With r2SCAN, we obtain for Ba2RhPtGa6 (R-3m) an imaginary part of the interband dielectric function at 0.5 eV of 48, an imaginary part of the interband dielectric function at 0.75 eV of 42, an imaginary part of the interband dielectric function at 1 eV of 31, an imaginary part of the interband dielectric function at 1.25 eV of 28, an imaginary part of the interband dielectric function at 1.5 eV of 28 and an imaginary part of the interband dielectric function at 2 eV of 20.
Calculations on AgBa2Te (No. 63) with r2SCAN+rVV10 yield an imaginary part of the interband dielectric function at 0.5 eV of 11, an imaginary part of the interband dielectric function at 0.75 eV of 6.1, an imaginary part of the interband dielectric function at 1 eV of 5.5, an imaginary part of the interband dielectric function at 1.25 eV of 6.2, an imaginary part of the interband dielectric function at 1.5 eV of 5.2 and an imaginary part of the interband dielectric function at 2 eV of 5.4.
With r2SCAN, we obtain for Mo2RhPt5 (Amm2) an imaginary part of the interband dielectric function at 3 eV of 28 and an imaginary part of the interband dielectric function at 5 eV of 8.0.
With r2SCAN, we obtain for Co5V3 (No. 65) an imaginary part of the interband dielectric function at 3 eV of 29 and an imaginary part of the interband dielectric function at 5 eV of 7.8.
With r2SCAN, we obtain for PdAu2Zn6 (C2/m) an imaginary part of the interband dielectric function at 3 eV of 10 and an imaginary part of the interband dielectric function at 5 eV of 5.1.
Calculations on Ti2CuZn (P4/mmm) with r2SCAN yield an imaginary part of the interband dielectric function at 3 eV of 10 and an imaginary part of the interband dielectric function at 5 eV of 9.2.
Calculations on Ga2Cu2CaSr (No. 164) with r2SCAN yield an imaginary part of the interband dielectric function at 3 eV of 3.8 and an imaginary part of the interband dielectric function at 5 eV of 4.3.
Calculations on SrIn3 (Pmmn) with r2SCAN yield an imaginary part of the interband dielectric function at 3 eV of 15 and an imaginary part of the interband dielectric function at 5 eV of 2.8.
With r2SCAN, we obtain for Cu4Y3Ge4 (No. 71) an imaginary part of the interband dielectric function at 0.5 eV of 56, an imaginary part of the interband dielectric function at 0.75 eV of 38, an imaginary part of the interband dielectric function at 1 eV of 30, an imaginary part of the interband dielectric function at 1.25 eV of 24, an imaginary part of the interband dielectric function at 1.5 eV of 15 and an imaginary part of the interband dielectric function at 2 eV of 12.
Calculations on Mg3Au2Zn4 (C2/m) with r2SCAN yield an imaginary part of the interband dielectric function at 0.5 eV of 87, an imaginary part of the interband dielectric function at 0.75 eV of 40, an imaginary part of the interband dielectric function at 1 eV of 35, an imaginary part of the interband dielectric function at 1.25 eV of 30, an imaginary part of the interband dielectric function at 1.5 eV of 22 and an imaginary part of the interband dielectric function at 2 eV of 15.
Calculations on Mg2Ir2Al3 (C2/m) with r2SCAN yield an imaginary part of the interband dielectric function at 0.5 eV of 60, an imaginary part of the interband dielectric function at 0.75 eV of 43, an imaginary part of the interband dielectric function at 1 eV of 34, an imaginary part of the interband dielectric function at 1.25 eV of 25, an imaginary part of the interband dielectric function at 1.5 eV of 19 and an imaginary part of the interband dielectric function at 2 eV of 11.
Calculations on Sc2AuAs (Cmcm) with r2SCAN yield an imaginary part of the interband dielectric function at 3 eV of 12 and an imaginary part of the interband dielectric function at 5 eV of 7.3.
Calculations on Pt4MgSr2Sb3 (No. 115) with r2SCAN yield an imaginary part of the interband dielectric function at 0.5 eV of 46, an imaginary part of the interband dielectric function at 0.75 eV of 21, an imaginary part of the interband dielectric function at 1 eV of 16, an imaginary part of the interband dielectric function at 1.25 eV of 17, an imaginary part of the interband dielectric function at 1.5 eV of 17 and an imaginary part of the interband dielectric function at 2 eV of 9.8.
Calculations on AlRu4Zr3 (No. 166) with r2SCAN yield an imaginary part of the interband dielectric function at 0.5 eV of 32, an imaginary part of the interband dielectric function at 0.75 eV of 19, an imaginary part of the interband dielectric function at 1 eV of 14, an imaginary part of the interband dielectric function at 1.25 eV of 23, an imaginary part of the interband dielectric function at 1.5 eV of 28 and an imaginary part of the interband dielectric function at 2 eV of 20.
With r2SCAN, we obtain for Ga2Pd4MgY (No. 123) an imaginary part of the interband dielectric function at 3 eV of 8.2 and an imaginary part of the interband dielectric function at 5 eV of 6.2.
Calculations on Al2In2Mg7 (No. 12) with r2SCAN yield an imaginary part of the interband dielectric function at 0.5 eV of 180, an imaginary part of the interband dielectric function at 0.75 eV of 121, an imaginary part of the interband dielectric function at 1 eV of 81, an imaginary part of the interband dielectric function at 1.25 eV of 56, an imaginary part of the interband dielectric function at 1.5 eV of 34 and an imaginary part of the interband dielectric function at 2 eV of 15.
With r2SCAN, we obtain for Pd7Mg3As4 (No. 12) an imaginary part of the interband dielectric function at 0.5 eV of 57, an imaginary part of the interband dielectric function at 0.75 eV of 36, an imaginary part of the interband dielectric function at 1 eV of 29, an imaginary part of the interband dielectric function at 1.25 eV of 24, an imaginary part of the interband dielectric function at 1.5 eV of 21 and an imaginary part of the interband dielectric function at 2 eV of 17.
With r2SCAN, we obtain for Au2Ag2PtPd2 (No. 12) an imaginary part of the interband dielectric function at 3 eV of 10 and an imaginary part of the interband dielectric function at 5 eV of 4.9.
With r2SCAN, we obtain for In4AuRh5 (No. 123) an imaginary part of the interband dielectric function at 3 eV of 11 and an imaginary part of the interband dielectric function at 5 eV of 8.4.
With r2SCAN, we obtain for Ca2YbB2O6 (No. 12) an imaginary part of the interband dielectric function at 0.5 eV of 2.4, an imaginary part of the interband dielectric function at 0.75 eV of 2.0, an imaginary part of the interband dielectric function at 1 eV of 2.5, an imaginary part of the interband dielectric function at 1.25 eV of 1.6, an imaginary part of the interband dielectric function at 1.5 eV of 0.82 and an imaginary part of the interband dielectric function at 2 eV of 0.82.
With r2SCAN, we obtain for Ir5Cr (No. 65) an imaginary part of the interband dielectric function at 3 eV of 24 and an imaginary part of the interband dielectric function at 5 eV of 7.3.
Calculations on PdLa3O (No. 62) with r2SCAN yield an imaginary part of the interband dielectric function at 3 eV of 6.4 and an imaginary part of the interband dielectric function at 5 eV of 5.9.
With r2SCAN, we obtain for In2CuHf (No. 123) an imaginary part of the interband dielectric function at 0.5 eV of 18, an imaginary part of the interband dielectric function at 0.75 eV of 19, an imaginary part of the interband dielectric function at 1 eV of 20, an imaginary part of the interband dielectric function at 1.25 eV of 18, an imaginary part of the interband dielectric function at 1.5 eV of 16 and an imaginary part of the interband dielectric function at 2 eV of 24.
Calculations on GaZn2Ir2NiZr3 (No. 38) with r2SCAN yield an imaginary part of the interband dielectric function at 3 eV of 15 and an imaginary part of the interband dielectric function at 5 eV of 11.
With r2SCAN, we obtain for Au2Pd4La2Ge (No. 139) an imaginary part of the interband dielectric function at 3 eV of 10 and an imaginary part of the interband dielectric function at 5 eV of 5.8.
With r2SCAN, we obtain for La2NiN (Cmcm) an imaginary part of the interband dielectric function at 3 eV of 9.5 and an imaginary part of the interband dielectric function at 5 eV of 6.6.
With r2SCAN, we obtain for Al4CuCa2Ge2 (No. 139) an imaginary part of the interband dielectric function at 0.5 eV of 13, an imaginary part of the interband dielectric function at 0.75 eV of 9.0, an imaginary part of the interband dielectric function at 1 eV of 13, an imaginary part of the interband dielectric function at 1.25 eV of 16, an imaginary part of the interband dielectric function at 1.5 eV of 12 and an imaginary part of the interband dielectric function at 2 eV of 19.
Calculations on Ni16Ti6Si7 (No. 225) with r2SCAN yield an imaginary part of the interband dielectric function at 3 eV of 16 and an imaginary part of the interband dielectric function at 5 eV of 7.5.
With r2SCAN, we obtain for AgCuPd2Sc4 (No. 166) an imaginary part of the interband dielectric function at 3 eV of 6.9 and an imaginary part of the interband dielectric function at 5 eV of 9.6.
Calculations on Ir3NiCa2Si4 (No. 115) with r2SCAN yield an imaginary part of the interband dielectric function at 0.5 eV of 74, an imaginary part of the interband dielectric function at 0.75 eV of 61, an imaginary part of the interband dielectric function at 1 eV of 48, an imaginary part of the interband dielectric function at 1.25 eV of 39, an imaginary part of the interband dielectric function at 1.5 eV of 26 and an imaginary part of the interband dielectric function at 2 eV of 12.
With r2SCAN, we obtain for Rh4La2CaAs3 (No. 115) an imaginary part of the interband dielectric function at 0.5 eV of 19, an imaginary part of the interband dielectric function at 0.75 eV of 23, an imaginary part of the interband dielectric function at 1 eV of 26, an imaginary part of the interband dielectric function at 1.25 eV of 23, an imaginary part of the interband dielectric function at 1.5 eV of 13 and an imaginary part of the interband dielectric function at 2 eV of 25.
With r2SCAN, we obtain for PdNi3Mg4 (No. 166) an imaginary part of the interband dielectric function at 0.5 eV of 40, an imaginary part of the interband dielectric function at 0.75 eV of 29, an imaginary part of the interband dielectric function at 1 eV of 22, an imaginary part of the interband dielectric function at 1.25 eV of 19, an imaginary part of the interband dielectric function at 1.5 eV of 16 and an imaginary part of the interband dielectric function at 2 eV of 12.